{"formula": "Al2InScO6", "sg": "R3", "xc": "PBEsol", "remark": "doubtful: it includes the strain energy of another functional's geometry", "alloy formation enthalpy from the R3c parent compounds InAlO3 and ScAlO3 [meV/atom]": 4.569}